First-principles data

We ran RPBE//rev-vdW-DF2 on Al(CH3)2 on Al/Sc-terminated Al3Sc(111) + 2.5 Me-amd/nm² precoverage (2.03 nm² cell, Me-amd: N,N'-dimethylacetamidinate) (remark: the same calculation in rev-vdW-DF2 missed its lab check on clean surfaces; the clean surface's cell may differ in width) and found that its change in adsorption energy from the clean surface (positive if weaker) is 1.38 eV. When the reaction N2H4* → NH2NH* + H* on Rh(111) precovered with 2.5 Me-amd per nm² (1.57 nm² cell, Me-amd: N,N'-dimethylacetamidinate) is calculated with rev-vdW-DF2 (remark: this method missed its lab check on clean surfaces' barriers; any barrier to entering the layer is left out), the energy of the transition state relative to the gas-phase reactant is -0.51 eV. When solid Sn(C6H11S)4 (C6H11S has SMILES [S-]C1CCCCC1) (molecular solid, space group: P42/n, formula units per primitive cell: 2) is calculated with rev-vdW-DF2 (remark: this method missed its lab check on differences between like compounds), the change in zero-point energy on sublimation is -1.4 kJ/mol. When polar o-Hf0.5Zr0.5O2 with 12.5% of the cations replaced by Ce (epitaxially strained to the (001) plane of the polar phase at +2% biaxial strain, in its own lowest-energy orientation, single Hf14Zr14Ce4O64 SQS) is calculated with GGA-PBEsol (remark: not checked against measurements), the energy relative to the polar Pca21 film is -11.7 meV per formula unit. We ran r2SCAN-D4/SMD//B3LYP-D4 on Si–O bond cleavage in water of the SiON model cluster Si(NH2)2(OH)–OSiH3 by HF with added H3PO4 (1 M pre-complexed etchant, +3 explicit H2O, associative route) (remark: this method missed its lab check; probably overstates the barrier, as another protonated group would leave first) and found that its Gibbs energy barrier at 25 °C (largest rise from the reactants or any minimum reached first, even off the path) is 60.9 kJ/mol and its log10 of the Eyring rate per bond in s⁻¹ (25 °C, 1 mol/L of preassociated etchant) is 2.1. We ran rev-vdW-DF2 on AlH(CH3)2 adsorbed on Al-terminated γ-TiAl(110) precovered with 4.4 N(CH3)2 per nm² (lateral cell area: 1.37 nm²) (remark: the layer rearranges into a higher form than its reference, and a lower one may exist; an adsorbed state may be short-lived) and found that its shortest bond from adsorbate Al to surface Al is 2.61 Å, its shortest bond from adsorbate Al to surface Ti is 2.78 Å, its shortest bond from adsorbate C to surface Al is 2.49 Å, its shortest bond from adsorbate H to surface Ti is 1.85 Å, its longest Al-C bond length within the adsorbate is 2.08 Å and its Al-H bond length within the adsorbate is 1.84 Å. We ran HSE06 on r2SCAN+rVV10 geometries on a free-standing (100) slab of nonpolar orthorhombic (Pbcn) Hf0.5Zr0.5O2 with 6 cation layers (top and bottom each with 1 replacement(s) of one O by 2 F per 30 Å² cell, alternating atomic layers of Hf and Zr, (hkl) in the 4.9 × 5.7 × 5.2 Å setting) (remark: not checked against measurements; the bare film is only metastable) and found that its energy change from the bare film (per O replaced by 2 F, taking up HF and giving off H2O, negative if favorable) is -2.728 eV and its change in ionisation energy from the bare film (from the bulk band edge, mean of both faces) is 0.80 eV. When the homogeneous gas-phase protolytic reaction between Ta(NH2)2I3 and NH3 producing Ta(NH2)3I2 and HI is calculated with ωB97M-V//ωB97X-D3(BJ), the Eckart tunneling factor at the highest transition state (100 °C) is 1, the Eckart tunneling factor at the highest transition state (200 °C) is 1, the Eckart tunneling factor at the highest transition state (300 °C) is 1 and the Eckart tunneling factor at the highest transition state (400 °C) is 1. When V_N defect in the interface region of HfO2 on GaN(0001) (d = 0.9 Å from interface 2 into GaN, (000-1) N-face of GaN abutting HfO2, NN: 3 Ga + 1 Hf) is calculated with r²SCAN (remark: one site in one model; the defect moves or rebonds away from this site; includes a wider rearrangement of the stack; the same calculation in HSE06 missed its lab check), the effective correlation energy U (charge +2) is -0.04 eV and the effective correlation energy U (charge +1) is -0.22 eV. When a pristine Hf-O bond near the interface of amorphous HfO2 on one-layer WS2 (2.2 Å into the amorphous HfO2 from interface 1, total charge 0, reaction: Hf-O + HF → Hf-F + H-O) is calculated with RPBE (remark: one path at one site in one model; a doubtful saddle; no saddle lies above both ends; not checked against measurements), the energy of the transition state relative to the neutral site alone and HF in the gas is 1.15 eV. When the isolated Sb adatom on Zn(0001) at an A step (square microfacet) is calculated with r2SCAN+rVV10, the distance to the nearest Zn atom (at the step's foot) is 2.66 Å, the Bader charge (at the step's foot) is -0.26 e and the magnitude of its Hirshfeld spin moment (at the step's foot) is 0.00 μB. We ran harmonic transition-state theory on r2SCAN+rVV10//rev-vdW-DF2 on the reaction Cu(dmap)2* → Cu(dmap)* + dmap* on Al-terminated θ-CuAl2(001) precovered with 2.7 C2H5 per nm² (1.83 nm² cell, dmap: 1-dimethylamino-2-propoxide) (remark: the same calculation in rev-vdW-DF2 missed its lab check on clean surfaces' barriers; the surface itself rearranges; an adsorbed state may be short-lived; the saddle has no imaginary mode on a rigid slab; may be too fast, as any rise to the separated fragments isn't counted) and found that its log10 of the forward rate constant in s⁻¹ (200 °C) is 11.9, its log10 of the forward rate constant in s⁻¹ (300 °C) is 12.0 and its log10 of the forward rate constant in s⁻¹ (400 °C) is 12.1. When Pb on Zr's site in monoclinic ZrO2 (space group P21/c) (charge +1, spin 1/2, about C1 symmetry, nucleus: Pb with 7 O at 2.09 to 2.49 Å, part of the defect, 2.49 Å from the atom with the most spin) is calculated with DD-PBE0 on HSE06 geometries, the net spin on the atom (in its Voronoi cell) is 0.000 electrons. When a complex of a Ge-on-Y substitution and a Si-on-Y substitution in C-type yttrium oxide (charge 0, on the Y site with 6 O at 2.25 to 2.33 Å and the Y site with 6 O at 2.28 Å, atom: Ge with 3 O at 1.89 to 2.04 Å, part of the defect) is calculated with r2SCAN ΔSCF (remark: such values missed their lab check), the core-level Ge 2p binding-energy shift (relative to Ge on Y's site at charge +1) is -1.77 eV, the initial-state part of the Ge 2p shift (relative to Ge on Y's site at charge +1) is -1.65 eV and the final-state (screening) part of the Ge 2p shift (relative to Ge on Y's site at charge +1) is -0.12 eV. When the reaction Ru(acac)2(CO)2* → Ru(acac)2(CO)* + CO* on Al-terminated RuAl(100) precovered with 1.9 acac per nm² (1.61 nm² cell, acac: acetylacetonate) is calculated with RPBE//rev-vdW-DF2 (remark: any barrier to entering the layer is left out), the energy of the transition state relative to the gas-phase reactant is 1.11 eV. When the reaction N2H4* → 2 NH2* on Ru(0001) precovered with 11.8 F per nm² (1.02 nm² cell) is calculated with optB88-vdW//rev-vdW-DF2 (remark: the same calculation in rev-vdW-DF2 missed its lab check on clean surfaces' barriers), the activation barrier from the adsorbed reactant is 1.56 eV, the reverse activation barrier from the separately adsorbed products is 1.17 eV and the energy of the transition state less that on the clean surface, both relative to the gas is -0.05 eV. When CdTe (space group F-43m) (in biaxial tension in (111), equal strains in the plane, free along its normal) is calculated with RPBE (remark: not checked against measurements; in r2SCAN an instability sets in before the peak), the ideal biaxial strength (first peak of the true stress) is 4.76 GPa and the engineering biaxial strain at the peak stress is 18 %. When a vanadium-on-Ga substitution in gallium arsenide (charge -1, spin 3/2, about C3v symmetry, nucleus: Ga with 4 As at 2.42 to 2.46 Å, 4.15 Å from the atom with the most spin, mean of 3 alike) is calculated with HSE, the net spin on the atom (in its Voronoi cell) is 0.022 electrons, the net s spin on the atom (in its PAW sphere) is 0.012 electrons, the net p spin on the atom (in its PAW sphere) is 0.009 electrons and the net d spin on the atom (in its PAW sphere) is 0.001 electrons. When Ti on Hf's site next to interstitial O in HfO2 (space group Pca21) (charge -1, spin 1/2, about C1 symmetry, nucleus: O with 3 Hf at 2.06 to 2.15 Å, 2.44 Å from the atom with the most spin) is calculated with HSE (remark: this charge is never the stable one; the electron may be partly the host's own), the net p spin on the atom (in its PAW sphere) is 0.031 electrons. When a Zn atom (bonded to 5 O; to 4 O without the defect; 2.40 Å from the defect) at interstitial H (charge -1; as a hydroxyl; nearest metals Zn at 2.4 Å, Zn at 2.4 Å, Zn at 2.4 Å, Zn at 2.4 Å and In at 2.5 Å) in amorphous indium zinc oxide with an atomic In:Zn ratio of 1:2 is calculated with r²SCAN (remark: not checked against measurements; a learned potential made the glass; it may ionize in a larger cell; metals trap two of the electrons, and in HSE06 such forms are almost never as stable as charge +1; without the cell's charged background, about 0.2 eV higher per unit of positive charge; with the core hole its sign may differ), the initial-state Zn 1s binding-energy shift (relative to its element's mean in the defect-free film) is -0.32 eV and the initial-state Zn 1s binding-energy shift (relative to the same atom without the defect) is -0.17 eV. When the band of the N-C stretch of CH2 bonded to two Mo and N (mixed with the N-C stretch of CH3 bonded to N; one mode per cell) at the reacting site after the step NMe2* → MeN=CH2* + H* (earlier: NMe2 is adsorbed alone) on clean Mo(110) (A_cell = 1.1 nm²) is calculated with GGA-PBEsol (remark: such values missed their lab check in r2SCAN+rVV10; the product may have lower forms), the harmonic wavenumber is 889 cm-1. When an ordered alloy with In substituting for 1 of 16 Ge atoms in germanium (space group Fd-3m) (charge-neutral Ge15In cell with F-43m symmetry, under [111] uniaxial tensile stress, remaining stresses zero) is calculated with RPBE, the true tensile stress (at 1% tensile strain) is 0.85 GPa, the true tensile stress (at 2.5% tensile strain) is 2.16 GPa, the true tensile stress (at 5% tensile strain) is 4.18 GPa, the true tensile stress (at 7.5% tensile strain) is 6.02 GPa, the true tensile stress (at 10% tensile strain) is 7.50 GPa and the true tensile stress (at 12.5% tensile strain) is 8.72 GPa. We ran HSE06 (partly with r2SCAN force constants) + T-matrix and Boltzmann transport on a Mg-on-Sn substitution in rutile tin dioxide (space group P42/mnm) (charge state -1, 1 unpaired electron, free-carrier scattering neglected, defect concentration 1 × 10²⁰ cm⁻³) (remark: the same calculation in r2SCAN missed its lab check on dopants that give free carriers; the defect's scattering is probably a little low; leaves out scattering by the defect's spin or reorientation; the change in the bonds probably reaches beyond the atoms calculated) and found that its mean phonon-defect scattering rate (1.5 THz) is 2.7 ns⁻¹, its mean phonon-defect scattering rate (2 THz) is 8.4 ns⁻¹, its mean phonon-defect scattering rate (3 THz) is 44 ns⁻¹, its mean phonon-defect scattering rate (4 THz) is 71 ns⁻¹, its mean phonon-defect scattering rate (6 THz) is 100 ns⁻¹ and its mean phonon-defect scattering rate (8 THz) is 110 ns⁻¹. When gaseous RhCl(CO)2 (name: dicarbonylchlororhodium) is calculated with G0W0@ωB97X-D3(BJ)//ωB97X-D3(BJ) (remark: not checked against measurements), the binding energy of occupied level 13 (counted from the highest, with levels of like energy grouped) is 23.7 eV and the binding energy of occupied level 14 (counted from the highest, with levels of like energy grouped) is 35.9 eV. When the reaction La* + en(g) → La(en)* (en = ethylenediamine) at a top La atom (originally bonded to 8 Cl) on LaCl3 surface with (10-10) orientation (A = 1.96 nm² per surface cell) is calculated with RPBE//r2SCAN+rVV10 (remark: not checked against measurements), the reaction energy of the ligand's uptake is -0.95 eV. We ran DD-PBE0 on HSE06 geometries on Hf on Ga's site next to Mg on Ga's site in beta-Ga2O3 (space group C2/m) (charge +1, spin 1/2, on the Ga site with 6 O at a mean 2.00 Å and the Ga site with 6 O at a mean 2.00 Å, about C1 symmetry, nucleus: O with 2 Ga at 1.81 to 1.82 Å and 1 Mg at 1.98 Å, 2.89 Å from the atom with the most spin) and found that its isotropic ¹⁷O hyperfine coupling a is -4.68 MHz, its axial ¹⁷O hyperfine coupling b (A∥ = a + 2b) is -4.50 MHz, its quadrupole coupling eQVzz/h of ¹⁷O is 5.67 MHz and its net spin on the atom (in its Voronoi cell) is 0.024 electrons. We ran GGA-PBEsol on the solute W on the (111) surface of Ir (space group Fm-3m) (unreconstructed, with the B step (close-packed, with a triangular microfacet), on the vicinal (332) surface with terraces 12.5 Å wide, one W per 8.1 Å of step, with W in place of a top-layer Ir atom in the terrace's middle) (remark: converged only to about 0.04 eV) and found that its change in the work function from the clean surface's is 0.12 eV. We ran DD-r2SCAN on the Sn–vacancy pair in cubic diamond (carbon) (lowest-energy configuration for each charge state) and found that its relaxation volume (charge 0) is 10.3 Å³, its slope of the formation energy with tensile biaxial strain in the (001) plane (charge 0) is -541 meV/%, its slope of the formation energy with tensile strain under uniaxial stress along [110] (charge 0, minimum over orientations) is -411 meV/% and its slope of the formation energy with tensile strain under uniaxial stress along [110] (charge 0, maximum over orientations) is -124 meV/%. When an MFM capacitor at V = 0 (film: Pca21 Hf0.5Zr0.5O2 (001), both electrodes: TiN (111) with Ti termination) (8 cation planes thick, ordered alloy, rock-salt TiN strained to fit the film, single domain, polarization counted from cubic fluorite, with Ge in place of all the outermost cations at its top interface) is calculated with r2SCAN+rVV10 (remark: not checked against measurements; an interface reacted; such voltages were far off in lab checks, mostly with the wrong sign), the built-in voltage (top electron barrier minus bottom, at zero displacement field) is 1.51 V. We ran r2SCAN ΔSCF on r2SCAN+rVV10 geometries on a surface Ni atom (bonded to 4 Si, and to N of the adsorbate; 0.4 Å above the adsorbate-free surface's top heavy atom) beside intact adsorbed HfCp(NMe2)3 on bare NiSi(010), in the setting Pnma, whose b is the shortest axis (coverage 0.44 per nm²) (remark: its lab check passed, but had no case like this; the thin slab distorts; the surface is metastable, as it has a lower form) and found that its core-level Ni 2p3/2 binding-energy shift (relative to the substrate's own line) is -0.68 eV, its initial-state part of the Ni 2p3/2 shift (relative to the substrate's own line) is -0.59 eV and its final-state (screening) part of the Ni 2p3/2 shift (relative to the substrate's own line) is -0.09 eV. We ran PW6B95-D3(BJ)//ωB97X-D3(BJ) on gaseous Mo(C2H5)I3 (remark: the singlet is spin-contaminated, so the true gap may be twice this) and found that its energy of the singlet relative to the triplet is 30.8 kJ/mol. We ran PBEsol ΔSCF on r2SCAN+rVV10 geometries on a surface Al atom (bonded to 3 N, and to Cl of the adsorbate; 1.7 Å below the adsorbate-free surface's top heavy atom) beside intact adsorbed HCl on partially F-terminated AlN(0001) (three F to every four top Al atoms) (adsorbed at a surface density of 1.00 × 10¹⁴ per cm²) (remark: its lab check passed, but had no case like this; the slab has an unscreened polarization field; the slab's own field lowers the top's lines by roughly 0.55 eV against the substrate's; its calibration, in a metal, may not carry over; at best metastable, as a reacted form is lower; a bond of the surface opens) and found that its core-level Al 2p3/2 binding energy (from the vacuum level of the adsorbate-free surface, calibrated to one measured line) is 80.28 eV.